Computed values

According to HSE06, H in an interstitial position (H<sub>i</sub>) in orthorhombic ZnSrO<sub>2</sub> [Pnma, no. 62] has a trap level E<sub>t</sub> − E<sub>v</sub> (+/-) of 3.47 eV and a trap depth E<sub>c</sub> − E<sub>t</sub> (+/-) of 0.38 eV.
According to r²SCAN, a neutral missing Y atom (V<sub>Y</sub>) in hexagonal Sn<sub>2</sub>In<sub>3</sub>PtY<sub>3</sub> [P-62m, no. 189] (in the yttrium-rich limit) has an E<sub>f</sub> (unrelaxed) of 2.23 eV and a change in net magnetisation of 0.0 μ_B.
According to r2SCAN with HSE06 band edges, a Eu substitutional on Cd (Eu<sub>Cd</sub>) in chalcopyrite CdSiAs<sub>2</sub> [I-42d, no. 122] has a zero-phonon energy for electron capture at a centre of charge +1 of 1.07 eV, a Franck–Condon shift for electron capture at charge +1 of 0.13 eV, a mean energy of the phonons coupled to electron capture by a center of charge +1 of 28 meV, a classical barrier for electron capture by multiphonon emission at a center of charge +1 of 1.76 eV, a photoluminescence peak energy for radiative recombination of a conduction-band electron with the defect in charge state +1 of 0.94 eV and a full width at half maximum of the emission band at 300 K for electron capture at charge +1 of 0.20 eV.
At the HSE06 level, Sn diffusing interstitially in α-quartz GeO<sub>2</sub> (q = +4) (remark: r2SCAN's barrier changed by -0.35 eV from the smaller supercell to the larger, so it may not be converged in the cell's size) shows an energy barrier for migration along [0 0 1] of 0.79 eV.
According to HSE06, the (110) facet of tetragonal Y<sub>2</sub>MnO<sub>8</sub>As [I-4m2, no. 119] (2 O termination above YMn, from the bulk band edges) has an E<sub>vac</sub> − E<sub>VBM</sub> of 8.11 eV.
According to r2SCAN+rVV10, UH8C14O6 (1 1 1) [C2/m] (top layer O, then H) has a surface relaxation Δz of the outer O atoms (relative to the slab center, outward positive) of -0.40 Å.
According to r²SCAN, Ba2Zn3As2O2 [I4/mmm] has a distance to the convex hull of 6 meV/atom, a cohesive energy of 3.68 eV atom⁻¹ and a crystal density of 6.27 g/cm3.
At the r2SCAN+rVV10 on a learned potential's paths level, Sc vacancy hopping in orthorhombic Sc<sub>2</sub>Te<sub>3</sub> [Fddd, no. 70] (ion charge: 3, path: the easiest that leads in all three directions) shows an activation energy for migration in all three dimensions of 1.79 eV.
According to HSE06, a neutral O vacancy in ThO2 (fluorite-type, charge 0) (remark: this method missed its lab check) has a defect formation energy (reference: ½ O<sub>2</sub>, isolated molecule) of 6.95 eV.
According to r2SCAN with HSE06 band edges, a Li substitutional on Ca (Li<sub>Ca</sub>) in orthorhombic ZrCa<sub>2</sub>O<sub>4</sub> [Pbam, no. 55] (defect formation energy minimized over growth conditions) (remark: further charges may be stable) has a formation energy at the VBM for charge state +1 of 2.10 eV, a formation energy at the VBM for charge state 0 of 2.00 eV and a formation energy at the VBM for charge state -1 of 2.92 eV.
According to DD-RSH-CAM, a missing Zn atom (V<sub>Zn</sub>) in tetragonal ZnSrPF [P4/nmm, no. 129] has a trap level E<sub>t</sub> − E<sub>v</sub> (2+/0) of 0.34 eV, a trap depth E<sub>c</sub> − E<sub>t</sub> (2+/0) of 1.91 eV, a trap level E<sub>t</sub> − E<sub>v</sub> (0/2-) of 0.53 eV and a trap depth E<sub>c</sub> − E<sub>t</sub> (0/2-) of 1.72 eV.
At the r2SCAN+rVV10 level, the (10-11) surface of BaSrSeS [R3m] (ending in half a plane of Se over Sr, from the bulk band edges) shows an EA of 3.12 eV.
At the r²SCAN level, stannite SnMnCu<sub>2</sub>Se<sub>4</sub> [I-42m, no. 121] shows a magnetic moment per atom of 0.00 μB/atom.
According to r2SCAN+U, the (110) facet of monoclinic SnMn<sub>2</sub>Sr<sub>2</sub>O<sub>8</sub> [C2/m, no. 12] (O termination above O and Sr) has a surface energy of 0.93 J/m^2.
At the r²SCAN level, the (100) facet of cubic RuTaAs [F-43m, no. 216] (a half layer of Ru termination above TaAs) shows an electron work function of 3.71 eV.
According to r2SCAN+rVV10 with HSE06 band edges, an Al substitutional on Ge (Al<sub>Ge</sub>) in low-temperature GeS<sub>2</sub> [Fdd2, no. 43] (site 8a: 0 0 0) has a number of unpaired electrons (q = +1) of 0.00, a number of unpaired electrons (q = 0) of 1 and a number of unpaired electrons (q = -1) of 0.00.
At the r2SCAN+rVV10 with HSE06 band edges level, a Tm dopant on a Cu site in CuAlBr4 [P-42c, #112] (in equilibrium with the phases into which the crystal would decompose) shows a formation energy with the Fermi level at midgap of 4.86 eV.
At the r2SCAN+rVV10 with HSE06 band edges level, a Mg substitutional on Li (Mg<sub>Li</sub>) in monoclinic LiAlN<sub>4</sub>H<sub>8</sub> [P2<sub>1</sub>/c, no. 14] (at the chemical potentials of the host's decomposition phases) (remark: further charges may be stable) shows a formation energy with the Fermi level at midgap of -0.09 eV.
According to r²SCAN, Sb on Si's site next to a vacancy of Si in diamond cubic Si [Fd-3m] has a complex binding energy (Sb<sub>Si</sub><sup>+</sup> + V<sub>Si</sub><sup>0</sup> ⇌ (Sb<sub>Si</sub>-V<sub>Si</sub>)<sup>+</sup>, > 0 is attractive) of 1.00 eV and a complex binding energy (Sb<sub>Si</sub><sup>+</sup> + V<sub>Si</sub><sup>-</sup> ⇌ (Sb<sub>Si</sub>-V<sub>Si</sub>)<sup>0</sup>, > 0 is attractive) of 1.44 eV.
At the r2SCAN with HSE06 band edges level, an Al substitutional on Zn (Al<sub>Zn</sub>) in tetragonal ZnBeGe<sub>2</sub>As<sub>4</sub> [I-4, no. 82] (defect formation energy minimized over growth conditions) shows a formation energy with the Fermi level at midgap of 0.45 eV.
At the r²SCAN level, the (001) facet of monoclinic Bi<sub>3</sub>AgS<sub>5</sub> [C2/m, no. 12] (a half layer of Ag termination above S) shows a surface relaxation Δz of the outer Ag atoms (relative to the slab center, outward positive) of -0.92 Å.
According to r²SCAN, a neutral missing C atom (V<sub>C</sub>) in orthorhombic BaCO<sub>3</sub> [Pnma, no. 62] (in the carbon-rich limit) has a change in net magnetisation of 0.0 μ_B.
According to r2SCAN+rVV10, a random alloy of AgInSe<sub>1.5</sub>S<sub>0.5</sub> [I-42d, no. 122] has a V/N of 26.7 A^3/atom.
At the HSE06 level, the (010) facet of orthorhombic WSnO<sub>4</sub> (a half layer of Sn termination above O, from the bulk band edges) shows an E<sub>vac</sub> − E<sub>VBM</sub> of 5.47 eV.